Computed values

DFT-r2SCAN predicts that the (100) surface of TmVO4 [I41/amd] (ending in O over TmVO2) (remark: 4f levels left out) has a filled surface states above valence top of 0.40 eV and a tensile surface stress averaged over directions of 1.6 N/m.